DFT results

| crystal | symmetry | case | theory | remark | result |
|---|---|---|---|---|---|
| polar orthorhombic (Pca21) Hf0.25Zr0.75O2 with Ca on 3.12% of the cation sites and compensating vacancies on 1.56% of the O sites | - | stress-free, one quasi-random Zr24Hf7CaO63 cell, single domain, axis 1 the long one and 3 along the polarization as counted from fluorite | LDA | not checked against measurements | piezo coefficient d33 -3.1 pm/V; piezo coefficient d31 0.2 pm/V; piezo coefficient d32 -3.2 pm/V; piezo coefficient d15 -1.3 pm/V; piezo coefficient d24 8.8 pm/V; effective piezoelectric coefficient d33,f of a clamped film along c -4.17 pm/V |
| low-density non-crystalline InGaZnO₄ (mass density 5.53 g/cm³) | - | Ga atom (bonded to 3 O and 1 H; to 4 O without the defect; 1.67 Å from the defect) at an O vacancy holding one H (charge +1; as H on metal; the missing O was bonded to 1 Ga and 2 Zn; nearest metals Ga at 1.7 Å, Zn at 2.0 Å, Ga at 3.0 Å, Zn at 3.1 Å and Ga at 3.7 Å) | HSE06 on r2SCAN geometries | such values missed their lab check; a learned potential made the glass; the sign means little, as η is near 1 | ⁷¹Ga quadrupolar coupling constant C_Q 15.1 MHz |
| Si | - | carbon-antimony pair (C_Si–Sb_Si), charge 0, spin 1/2, about C3v symmetry, nucleus: Si with 4 Si at 2.35 to 2.37 Å, 5.63 Å from the atom with the most spin, mean of 3 alike | r2SCAN on HSE06 geometries | - | N↑ − N↓ in the atom's Voronoi cell 0.011 electrons |
| fluorinated (1̄11)-oriented slab of monoclinic ZrO₂ with 18.0 × 10¹⁴ fluorine atoms per cm² | - | reaction Zr(OCH3)2* + 2 F* → Zr vacancy + ZrF2(OCH3)2(g) at a top Zr atom (originally bonded to already come out onto the surface, 6.4 Å from its site, and has 6 F), reconstructed surface, 1.33 nm² cell | ωB97M-V//r2SCAN+rVV10 | not checked against measurements; includes a rearrangement of the surface; the surface has many rebuilt forms, and lower ones may exist; the surface is metastable, as it has a lower form | etch product desorption energy 3.39 eV |
| Ru(0001), with a quarter layer of O in hcp hollows (2×2) | - | C atom (in C4H10Ga; bonded to 2 H, C and Ga; one of 2 alike) of reacted GaEt3 (split into C4H10Ga (on Ru) and C2H5 (on Ru)), coverage 0.99 per nm² | RPBE ΔSCF on r2SCAN+rVV10 geometries | its lab check passed, but had no case like this; other products may be lower | EB(C 1s) (EF = 0, calibrated to one experimental line) 283.34 eV |
| hydroxylated α-Al2O3(0001), with 15.3 bridging OH per nm² | - | Cl atom (bonded to Zn; accepting an H bond from O; one of 2 alike) of intact adsorbed ZnCl2, coverage 0.73 per nm² | r2SCAN+rVV10 | - | length of the Cl–Zn bond 2.19 Å; accepted H-bond length (H···acceptor, O donor) 2.16 Å; height above the topmost non-hydrogen atom of the adsorbate-free surface 2.8 Å |
| zinc-blende InAs | F-43m | Ga on In's site | r2SCAN+rVV10 | - | Bader charge of the Ga atom in charge state 0 0.78 e |
| a-SiO₂ (4.1 OH/nm²) | - | HfCl4 adsorbed on a full inhibitor layer of acetic acid (bound by AcOH + OH* → C2H3O2* + H2O; 3.4 per nm²), 1.45 nm² surface unit cell | ωB97M-V//r2SCAN+rVV10 | not checked against measurements; one patch of a glass that a learned potential made; the slab has a lower form | molecular adsorption energy (negative if bound) -1.45 eV |